1. Cd2Zn2SnGeO8 (Pmm2): PBE theoretical band gap 0.52 eV
2. Fe7Co5Ni2 (Cmmm): PBE volume 11.5 Å³/atom
3. Ni3Fe, thin (111)-oriented layer, t ≈ 8 Å, outermost Ni atoms replaced with Pd: AM05 magnetic moment 1.07 μB/atom
4. LaY2LuO6 (P3m1), (11-20) surface, 7.4 Å film: r²SCAN (remark: doubtful: it includes the strain energy of another functional's geometry) surface energy 1.32 J/m2
5. Cd5S3Se2 (Cm): HSE06@PBE theoretical widest gap near the Fermi level 1.508 eV, theoretical gap between filled and empty levels 1.508 eV
6. HfZrN2Cl2 (R3m): PBE+D3(BJ) formation energy -1.97 eV/atom
7. CdCuAl4O8 (F-43m): PBE density 4.722 g/cm³, mean distance to the nearest neighbour 1.956 Å, lattice constant a 8.337 Å, mean distance from Cu to its 4 nearest neighbours 2.027 Å, mean distance from Cd to its 4 nearest neighbours 2.097 Å
8. Ag (Fm-3m), (0 0 1) surface plane, 10.3 Å thick layer: PBE (remark: doubtful: it includes the strain energy of another functional's geometry) surface energy 0.78 J/m2 [lab value: Ag (Fm-3m): mean surface energy 1.14 J/m² (crystal-vapour)]